DFT results

Task: estimate the r²SCAN result for orthorhombic OS₈W₃ in Cmmm (at 2 GPa).
Answer: lowest ω_opt(Γ) (< 0 if imaginary) -482.8 cm⁻¹

Task: estimate the HSE result for In2Al2PSb2As in C2.
Answer: calculated E_gap 1.52 eV

Q: What does GGA-PBEsol give for WCrO4 in Immm?
A: The b-axis length is 6.513 Å, the c is 6.720 Å, the mass per unit volume is 8.062 g/cc and the ⟨d_NN⟩ is 1.931 Å.

Q: What does rVV10 give for trigonal HfMo₃S₇Te in P3m1?
A: The V/N is 20.3 Å^3/atom.

Task: estimate the r²SCAN result for monoclinic Al₅AsGaP₅ in Cm (+2% biaxial strain in the (001) plane).
Answer: calculated E_gap 1.75 eV

Task: estimate the GGA-PBEsol result for Ba2AuP in Fm-3m (-1.5% biaxial strain in the (111) plane).
Answer: lowest ω_opt(Γ) (< 0 if imaginary) 60.28 cm⁻¹

Task: estimate the HSE result for rhombohedral AuBrRb₂ in R3̄m.
Answer: heat of formation -1.06 eV/atom

Q: What does r²SCAN give for orthorhombic HfPdSi in Pnma?
A: The G_Hill is 102.1 GPa, the Young's modulus (Voigt–Reuss–Hill average) is 258.4 GPa, the ν_H is 0.265, the polycrystalline longitudinal elastic wave velocity v_l is 5.429 km s⁻¹, the polycrystalline shear wave velocity is 3.070 km s⁻¹ and the Debye temperature from elastic constants is 403.5 K.

Q: What does SevenNet-l3i5 (machine-learned potential) give for hexagonal Ag₃Ti in P6₃/mmc?
A: The Debye temperature from elastic constants is 220.6 K.

Task: estimate the rSCAN result for trigonal beryllium antimonide (Be₃Sb₂) in P3̄m1.
Answer: DOS within ~0.2 eV of E_F 0.186 states/eV per atom

Q: What does r²SCAN give for orthorhombic AgAl₆Cu in Cmmm?
A: The bulk resistivity at room temperature is 4.7 μΩ·cm.

Q: What does DFT-LDA give for triclinic ordered Mg₀.₅Zn₀.₅Se₀.₅S₀.₅ in P1 (+2.4% biaxial strain in the (001) plane, other dimensions held)?
A: The total energy per atom referenced to zero strain is 10.32 meV per atom and the mean biaxial stress (tension positive) is 3.061 GPa.

Task: estimate the EAM (force field) result for monoclinic CuMo₃ in P2/m.
Answer: lowest ω_opt(Γ) (< 0 if imaginary) 122.9 cm⁻¹

Task: estimate the GGA-PBEsol result for trigonal GeMoSi in P3₂12.
Answer: V/N 14.0 Å^3/atom

Q: What does MACE-MPA-0 (machine-learned potential) give for HfCrAg in P4/nmm?
A: The lowest ω_opt(Γ) (< 0 if imaginary) is 37.77 cm⁻¹.

Task: estimate the GGA-PBEsol result for rhombohedral Ge₂NiPtZr₂ in R3m.
Answer: lowest ω_opt(Γ) (< 0 if imaginary) 102.5 cm⁻¹